DFT results

3C-CSi in F-43m, Ge incorporated on the C sublattice (Ge_C), defect conc. 1E20/cm3, q = +2, 2 unpaired e⁻, excl. free-carrier scattering
functional: r2SCAN + T-matrix and Boltzmann transport
remark: this method missed its lab check on dopants that give free carriers; the defect's scattering is probably a little low; leaves out scattering by the defect's spin or reorientation; may not be converged in the phonon mesh; rough, as its electronic state depends on the k-points
reduction of the lattice thermal conductivity at 300 K: 62 %
added thermal resistivity at 300 K: 3.2 m K/kW

Mg_Al + V_N complex at the (10-10)-plane 180° domain wall in wurtzite AlN, zigzag IDB*, q = +2, defect sites (0.333, 0.667, 0) and (-0.333, 0.333, 0) in the nonpolar parent cell, 1 defect per 93 Å²
functional: r2SCAN+rVV10
remark: not checked against measurements; uncorrected for its images' field, which can attract the wall
binding energy to the wall (positive if they attract): 0.594 eV
size of its energy difference between the two domains: 0.000 eV

interstitial H in a non-crystalline In-Ga-Zn mixed oxide (In:Ga:Zn = 2:1:3 by moles of metal)
functional: HSE06
remark: a learned potential made the glass; not checked against measurements; the RPA puts such levels lower in energy
standard deviation over sites of the transition level (+1/-1, counting only the hydride at -1): 0.17 eV

gas-phase ion-pair formation e⁻ + TiF(NMe2) → Ti(NMe2)⁺ + F⁻ + e⁻
functional: r2SCAN-D4//ωB97X-D3(BJ)
remark: not checked against measurements
thermochemical threshold energy at 0 K: 9.15 eV

CH2CO(a) → CH2(a) + CO(a) on the molybdenum (321) surface
functional: rev-vdW-DF2
remark: this method missed its lab check
activation barrier from the adsorbed reactant: 0.81 eV
energy of the transition state relative to the gas-phase reactant: -2.19 eV

amorphous SiO2 surface with an OH density of 4.1 nm⁻², reaction [C8H11O2Si]* + Ru(tmm)(CO)3 → [C8H11O2Si]Ru(tmm)(CO)2* + CO (Ru(tmm)(CO)3 = tricarbonyl(trimethylenemethane)ruthenium) at a full inhibitor layer of trimethoxy(phenyl)silane (bound by SiPh(OMe)3 + H* → SiC8H11O2* + CH4O; 2.1 per nm²), less one molecule per cell,, supercell area of 1.45 nm²
functional: r2SCAN+rVV10
remark: an unconfirmed saddle; one patch of a glass that a learned potential made; the reference layer relaxed to a lower form; the slab has a lower form
Bader charge of the reacting O atom at the transition state: -1.40 e
Bader charge of the reacting Ru atom at the transition state: 0.87 e
Bader charge of the reacting C atom at the transition state: 1.13 e

otherwise H-covered Si(001)-2×1, gain peak (mostly the symmetric Ge-H stretch of GeH3 bonded to Si) in the infrared difference spectrum (after less before, reacting groups only, field normal to the surface, 20 cm-1 line width) of the step Ge2H6(g) → GeH3* + GeH3* (at the two atoms of one dimer (bare Si and bare Si)), 2.4 nm² cell
functional: r2SCAN+rVV10
remark: not checked against measurements; this method's intensities are noisy on Si and Ge, and weak ones by twofold or more; the product may have lower forms
infrared intensity gained (per cell, as that of one line of the same height): 61 km/mol

V_O in a-In-Ga-Zn-O (In:Ga:Zn = 2:3:1), simulation cell of 174 atoms, sample ID 4, Fermi level at the conduction band bottom, energies vs. ½O2
functional: HSE06
remark: a learned potential made the glass; not checked against measurements
formation energy at the most stable site (charge 0): 2.57 eV

a free-standing (111) film of 5 cation layers cut from monoclinic (P21/c) HfO2, 1×2 cell, bare
functional: r2SCAN+rVV10
remark: not checked against measurements
surface stress along the cell's 7.26 Å edge (positive if tensile): 4.87 N/m
surface stress perpendicular to the cell's 7.26 Å edge (positive if tensile): 2.11 N/m
magnitude of the shear surface stress along the cell's 7.26 Å edge: 1.44 N/m

amorphous In-Ga oxide (In:Ga = 3:1), In atom (bonded to 6 O at 2.10 to 2.40 Å), defect-free, quenched sample 4
functional: LAK on r2SCAN geometries
remark: such values missed their lab check, which had only other elements; a learned potential made the glass; the sign means little, as η is near 1
quadrupole coupling C_Q of ¹¹⁵In: 217 MHz

B2Ta in P6/mmm, vacancy-mediated migration of Cu, occupying the Ta lattice site, associated with a missing Ta atom
functional: r2SCAN
Bader charge of Cu (in the lowest state): 0.29 e
magnetic moment of Cu (in the lowest state): 0.0 μB
relaxation volume (in the lowest state): -3.4 Å³
shortest Cu-B distance (in the lowest state): 2.00 Å

one Ag atom on free-standing monolayer 1T-HfSe2 with one Se vacancy in the upper face
functional: RPBE on r2SCAN+rVV10 geometries
remark: the same calculation in r2SCAN+rVV10 missed its lab check
binding energy (at its deepest site, against the free atom, positive if bound): 2.15 eV
energy relative to the free atom (at the transition state for passing through): 0.38 eV
energy relative to an adatom on the pristine sheet (at its deepest site): -1.41 eV
energy relative to an adatom on the pristine sheet (at the transition state for passing through): 1.12 eV

ferroelectric o-phase (Pca21) Hf0.5Zr0.5O2 (001) layer between two grounded Ti-terminated TiN (111) contacts, 8 cation planes thick, ordered alloy, rock-salt TiN strained to fit the film, abrupt single-domain model, polarization counted from cubic fluorite, polarized from bottom to top, with one O vacancy between cation planes 1 and 2 from the bottom, on a site that is threefold in the bulk, one per 79 Å², neutral cell
functional: RPBE on r2SCAN+rVV10 geometries
remark: not checked against measurements; the film became distorted at an interface
vacancy formation energy (relative to O2 at 0 K, uncorrected): 5.23 eV

bare tungsten(110), reaction MoOCl4 → MoOCl3* + Cl* at a full inhibitor layer of ethanol (bound by EtOH → C2H5O* + ½ H2; 6.7 per nm²), supercell area of 1.48 nm²
functional: r2SCAN+rVV10
remark: not checked against measurements; includes a rearrangement of the surface
reaction energy (from the separated reactants to the adsorbed products): -2.86 eV

Si3W5 in I4/mcm, Si self-interstitial (Si_i)
functional: RPBE
remark: not checked against measurements
effective formation energy (stoichiometric crystal at 300 °C): 5.08 eV

β-Si3N4(0001) with 6.0 OH and 6.0 NH per nm², reaction O-H* + Mo(NtBu)2(NMe2)2 → O-Mo(NtBu)2(NMe2)* + HNMe2 (Mo(NtBu)2(NMe2)2 = bis(tert-butylimido)bis(dimethylamido)molybdenum), 1.50 nm² cell, gas at 10 Pa
functional: transition-state theory on optB88-vdW//r2SCAN+rVV10
remark: r2SCAN+rVV10 missed its lab check on sticking probabilities; a lower path may exist; the saddle may be that of another motion; the slab has a lower form
log10 of the net rate per site in s⁻¹, ignoring competing reactions (150 °C): 4.2
log10 of the net rate per site in s⁻¹, ignoring competing reactions (250 °C): 4.1
log10 of the net rate per site in s⁻¹, ignoring competing reactions (350 °C): 4.0
log10 of the net rate per site in s⁻¹, ignoring competing reactions (450 °C): 3.4

Ru65P35 as a non-crystalline solid, quenched from the melt
functional: PBEsol
remark: a learned potential made the glass
shortest distance from P to the nearest P: 2.17 Å
shortest distance from P to the nearest Ru: 2.17 Å
shortest distance from Ru to the nearest Ru: 2.44 Å

isolated neutral Xe–Tl atom pair, for the lowest-energy unrestricted determinant found
functional: scalar-relativistic r2SCAN
expectation value of S² (0.4 Å apart): 3.76
expectation value of S² (0.45 Å apart): 0.75
expectation value of S² (0.5 Å apart): 0.75
expectation value of S² (0.6 Å apart): 3.76
expectation value of S² (0.7 Å apart): 0.75
expectation value of S² (0.8 Å apart): 8.76

gas-phase DEA reaction TaOCl + e⁻ → TaO⁻ + Cl
functional: CCSD(T)//ωB97X-D3(BJ)
remark: not checked against measurements; a ground state's spin is unsure; lacks the spin-orbit correction
thermochemical threshold energy at 0 K: 3.36 eV

nitrogen vacancy (V_N) close to the interface of single-layer WSe2 with h-BN, 1.9 Å into the h-BN from interface 1, total charge +2, reaction: H in the N vacancy → the vacancy + H on a nearby anion
functional: HISS
remark: one path at one site in one model; not checked against measurements
forward barrier: 1.98 eV
reverse barrier: 1.64 eV
reaction energy (final less initial state): 0.33 eV

substitutional Mg on the Hf site in the TiN(001)/m-HfO2(010)/TiN(001) MIM stack, O-rich by 3.7 per nm², in m-HfO2, 3.2 Å from the outermost atomic plane of the electrode at interface 1, coordinated by 6 O, 9.4×10¹³ cm⁻²
functional: LAK
remark: one site in one model
number of Bader electrons that the electrode gains from the defect: -0.75
Bader charge of the Mg atom: 1.77 e

L12 In3Y, no grain boundaries, completely diffuse surface scattering, orientation average
functional: r2SCAN + SOC + a Boltzmann size-effect model
remark: not checked against measurements; its bulk resistivity comes from a calculation that missed its lab check
square-wire resistivity at 295 K (5 nm wide): 37.0 μΩ cm
square-wire resistivity at 295 K (10 nm wide): 25.4 μΩ cm
square-wire resistivity at 295 K (20 nm wide): 19.6 μΩ cm
square-wire resistivity at 295 K (50 nm wide): 16.2 μΩ cm

an isolated pair of neutral Ar and Ta atoms, lowest electronic state found, relative to the separate atoms
functional: scalar-relativistic MP2
remark: not checked against measurements
interaction energy (0.9 Å apart): 217.7 eV

bare ruthenium(0001), reaction [C5H14NSi]* + HfI4 → I* + [C5H14NSi]HfI3* at a full inhibitor layer of (dimethylamino)trimethylsilane (bound by SiMe3(NMe2) → SiC5H14N* + ½ H2; 1.9 per nm²), supercell area of 1.57 nm²
functional: r2SCAN+rVV10
remark: an unconfirmed saddle
Bader charge of the reacting Ru atom at the transition state: -0.04 e
Bader charge of the reacting N atom at the transition state: -1.50 e
Bader charge of the reacting Hf atom at the transition state: 2.00 e
Bader charge of the reacting I atom at the transition state: -0.45 e